compound, symmetry, case, method, remark, highest-frequency Γ mode without LO–TO splitting [cm⁻¹]
B2CSe, I-42d, fixed B2CS cell, r²SCAN, without LO-TO splitting, 1109
zinc hexafluorostannate, R-3, -, r²SCAN, without LO-TO splitting, 617
GaAl3P3N, Amm2, -, BEEF-vdW, without LO-TO splitting, 587
AlClBrI, P21/m, -, HSE06+D3, without LO-TO splitting, 557
Zr4RuCu, Cmmm, -, GGA-PBEsol, without LO-TO splitting, 227
InGa2P2As, I-4m2, at 1.5 GPa, PET-MAD-S 1.6 (machine-learned potential), without LO-TO splitting, 352
Ba2Au2Sn, Immm, (100)-plane biaxial strain: +3%, GGA-PBEsol, without LO-TO splitting, 98
scandium sesquisulfide, C2/m, -, PET-OMat-S (machine-learned potential), without LO-TO splitting, 343
RhPt2, Immm, -, HSE, without LO-TO splitting, 181
SrCuBiTe3, P21/m, -, GGA-PBEsol, without LO-TO splitting, 166
Ta2Zr3, Fmmm, -, GGA-PBEsol, without LO-TO splitting, 143
Cs2LiScCl6, P-3m1, -, GGA-PBEsol, without LO-TO splitting, 402